Simulation summary

At the r²SCAN+rVV10 level, a short-circuited capacitor of (100)-oriented tetragonal Hf0.5Zr0.5O2 (space group P42/nmc) with (110)-oriented rhodium electrodes (8 cation planes thick, ordered alloy, clamped to the polar phase's lattice, pseudocubic indices, fourfold axis in the plane along the polar phase's long axis, fcc Rh strained to fit the film, abrupt single-domain model, at the narrower of its two interfaces) (remark: not checked against measurements; the film didn't stay uniform, so its phase and any polarization are only the starting ones; the film reconstructed here) shows an O(film)–Rh(electrode) contacts per unit interface area of 7.6 per nm², a closest O(film)···Rh(electrode) contact of 2.00 angstrom, an average O(film)–Rh(electrode) bond length of 2.06 angstrom, a Zr(film)–Rh(electrode) contacts per unit interface area of 11.4 per nm², a closest Zr(film)···Rh(electrode) contact of 2.83 angstrom and an average Zr(film)–Rh(electrode) bond length of 3.31 angstrom.